Simulation summary

- rocksalt TiN, (100) surface: r2SCAN N adsorption energy (r2SCAN) 1.05 eV